Calculations on Si: silicon with 2 Si and 1 Sn added, structure 813269 with PBEsol yield an energy change from the start of 1.27 eV.